Calculated properties

trigonal HgB2Si8N8 in P-3m1, #164 / PBEsol+D3(BJ) / mean atomic volume: 18 Å3/atom
monoclinic Pb4SnTe5 in C2/m, #12 / DFT-PBEsol / mean atomic volume: 33 Å3/atom